DFT results

When La4GeAsTe2 (P2/m, #10) (+1% biaxial strain parallel to (010)) is calculated with PBEsol, the computed band gap E_g is 0.00 eV.